Simulation summary

[transition-state theory on ωB97M-V//r2SCAN+rVV10] amorphous HfO2 with 6.7 OH per 100 Å² of surface, H2O adsorbed on a full inhibitor layer of HCOOH (bound by HCOOH + OH* → CHO2* + H2O; 6.7 per nm²), surface cell area 1.19 nm² (remark: r2SCAN+rVV10 missed its lab check on layers' densities and losses; one patch of a glass that a learned potential made): Arrhenius activation energy of molecular desorption (250 °C) = 0.61 eV, log10 of the rate constant of molecular desorption in s⁻¹ (150 °C) = 9.3, log10 of the rate constant of molecular desorption in s⁻¹ (250 °C) = 10.7, log10 of the rate constant of molecular desorption in s⁻¹ (350 °C) = 11.6, log10 of the rate constant of molecular desorption in s⁻¹ (450 °C) = 12.3
[transition-state theory on optB88-vdW//r2SCAN+rVV10] bare Ru(0001), dicobalt hexacarbonyl tert-butylacetylene adsorbed on a full inhibitor layer of aniline (bound by aniline → C6H6N* + ½ H2; 1.9 per nm²), less one molecule per cell,, 1.57 nm² cell (remark: not checked against measurements; with estimated vibrations): Arrhenius activation energy of molecular desorption (250 °C) = 6.26 eV, log10 of the rate constant of molecular desorption in s⁻¹ (150 °C) = -52.0, log10 of the rate constant of molecular desorption in s⁻¹ (250 °C) = -37.7, log10 of the rate constant of molecular desorption in s⁻¹ (350 °C) = -28.0
[transition-state theory on r2SCAN+rVV10] clean (111) surface of copper, (1-ethyl-1,4-cyclohexadiene)(ethylbenzene)ruthenium adsorbed on a full inhibitor layer of acetylacetone (enol) (bound by Hacac → C5H7O2* + ½ H2; 2.7 per nm²), less one molecule per cell,, surface cell area 1.48 nm² (remark: not checked against measurements; the inhibitors move aside, over an unknown barrier; with estimated vibrations): Arrhenius activation energy of molecular desorption (250 °C) = 1.08 eV, log10 of the prefactor of molecular desorption in s⁻¹ (250 °C) = 19.1, log10 of the rate constant of molecular desorption in s⁻¹ (150 °C) = 6.2, log10 of the rate constant of molecular desorption in s⁻¹ (250 °C) = 8.7, log10 of the rate constant of molecular desorption in s⁻¹ (350 °C) = 10.3
[transition-state theory on optB88-vdW//r2SCAN+rVV10] pristine (100) surface of TiN, bis(N,N'-diisopropylacetamidinato)manganese adsorbed on a full inhibitor layer of aniline (bound by aniline → C6H6N* + ½ H2; 4.5 per nm²), less one molecule per cell,, surface cell area 1.78 nm² (remark: not checked against measurements; with estimated vibrations): Arrhenius activation energy of molecular desorption (250 °C) = 1.08 eV, log10 of the rate constant of molecular desorption in s⁻¹ (150 °C) = 7.9, log10 of the rate constant of molecular desorption in s⁻¹ (250 °C) = 10.4, log10 of the rate constant of molecular desorption in s⁻¹ (350 °C) = 12.0
[transition-state theory on r2SCAN+rVV10] clean (110) surface of tungsten, tetrakis(dimethylamido)hafnium adsorbed on a full inhibitor layer of phenylphosphonic acid (bound by PhPO3H2 → PC6H6O3* + ½ H2; 2.0 per nm²), less one molecule per cell,, surface cell area 1.48 nm² (remark: not checked against measurements; with estimated vibrations): Arrhenius activation energy of molecular desorption (250 °C) = 2.68 eV, log10 of the prefactor of molecular desorption in s⁻¹ (250 °C) = 23.7, log10 of the rate constant of molecular desorption in s⁻¹ (150 °C) = -8.2, log10 of the rate constant of molecular desorption in s⁻¹ (250 °C) = -2.1, log10 of the rate constant of molecular desorption in s⁻¹ (350 °C) = 2.0
[transition-state theory on r2SCAN+rVV10] methylated a-SiO2 (SiOCH model) with 2.8 Si-CH3 and 1.4 OH per nm², bis(acetylacetonato)dicarbonylruthenium adsorbed on a full inhibitor layer of acetic acid (bound by AcOH + OH* → C2H3O2* + H2O; 0.7 per nm²), surface cell area 1.45 nm² (remark: not checked against measurements; crowded by its periodic images; one patch of a glass that a learned potential made; the slab may have a lower form; with estimated vibrations): Arrhenius activation energy of molecular desorption (250 °C) = 0.84 eV, log10 of the prefactor of molecular desorption in s⁻¹ (250 °C) = 18.7, log10 of the rate constant of molecular desorption in s⁻¹ (150 °C) = 8.7, log10 of the rate constant of molecular desorption in s⁻¹ (250 °C) = 10.6, log10 of the rate constant of molecular desorption in s⁻¹ (350 °C) = 11.9
[transition-state theory on optB88-vdW//r2SCAN+rVV10] clean (110) surface of molybdenum, (cyclopentadienyl)indium adsorbed on a full inhibitor layer of aniline (bound by aniline → C6H6N* + ½ H2; 2.6 per nm²), less one molecule per cell,, surface cell area 1.54 nm² (remark: not checked against measurements; with estimated vibrations): Arrhenius activation energy of molecular desorption (250 °C) = 1.68 eV, log10 of the rate constant of molecular desorption in s⁻¹ (150 °C) = -2.5, log10 of the rate constant of molecular desorption in s⁻¹ (250 °C) = 1.3, log10 of the rate constant of molecular desorption in s⁻¹ (350 °C) = 3.9